First-principles data

Within r²SCAN ΔSCF on r²SCAN+rVV10 geometries, an N atom (bonded to 2 C, and to Si of the surface) of intact adsorbed pyridine on α-cristobalite SiO2(101) with 4.9 F per nm² (coverage 0.61 per nm²) (remark: not checked against measurements) is found to have a core-level N 1s binding-energy shift (relative to N bonded to 2 C in gaseous pyridine) of 1.75 eV, an initial-state part of the N 1s shift (relative to N bonded to 2 C in gaseous pyridine) of 2.68 eV and a final-state (screening) part of the N 1s shift (relative to N bonded to 2 C in gaseous pyridine) of -0.93 eV.
Within r²SCAN + T-matrix and Boltzmann transport, a Cuᵢ center in zincblende GaP (F4̄3m) (defects of charge +1, ignoring scattering from mobile carriers) (remark: this method missed its lab check on dopants that give free carriers; the defect's scattering is probably a little low; may not be converged in the phonon mesh) is found to have a lattice contribution to the thermal conductivity at room temperature with 1 × 10¹⁷ defects per cm³ of 102 W/m-K, a lattice thermal conductivity at room temperature for a defect concentration of 1 × 10¹⁸ cm⁻³ of 90.9 W/m-K, a lattice thermal conductivity κl (300 K, 1e19 defects/cm³) of 66.5 W/m-K, a κL at room temperature with 1 × 10²⁰ defects/cm³ of 35.6 W/m-K and a phonon thermal conductivity at room temperature and a defect density of 1 × 10²¹ cm⁻³ of 16.6 W/m-K.
anatase TiO2 with 2 Y for Ti and 2 interstitial Li in 8 formula units (lowest arrangement found, stress-free, space group P-1, the ideal anatase cell's axes a ≤ b) was studied in PBEsol on r²SCAN+rVV10 geometries (remark: not checked against measurements; the anatase cell is partly reconstructed), where its site-averaged aa component of the O Born effective charge tensor equals -3.03 e, its ⟨Z*bb⟩ of O equals -2.78 e, its average Born effective charge of O along the c axis equals -2.59 e, its site-averaged aa component of the Li Born effective charge tensor equals 0.73 e, its ⟨Z*bb⟩ of Li equals 0.89 e and its average Born effective charge of Li along the c axis equals 0.79 e.
Within rev-vdW-DF2//r²SCAN+rVV10, HfCl4 adsorbed on a full inhibitor layer of diethyl sulfide (bound by Et2S → C2H5S* + C2H5*; 2.5 per nm²), less one molecule per cell, on clean Ru(0001) (1.57 nm² surface unit cell) (remark: not checked against measurements) is found to have a non-dissociative adsorption energy (negative if bound) of -2.44 eV.